First-principles data

## freestanding ZrO2 membrane with (001) faces and 2 cation layers, derived from the polar oIII polymorph (Pca2_1), c-axis polarization, 2 H2O added to each side of the slab, in-plane cell area 27 Å²
one-shot HSE06 on r2SCAN+rVV10 orbitals and geometries results
remark: not checked against measurements
polymorph energy of the bulk from which the slab was cut, measured from the monoclinic (P21/c) bulk: 62.4 meV per cation

## freestanding HfO2 membrane with (101) faces and 8 cation layers, derived from the tetragonal P42/nmc polymorph, indices for (a, b, c) = (3.6, 3.6, 5.2) Å, 4 H2O(ads) per 45 Å² on each side
r2SCAN on r2SCAN+rVV10 geometries results
remark: not checked against measurements
polymorph energy of the bulk from which the slab was cut, measured from the monoclinic (P21/c) bulk: 147.5 meV per cation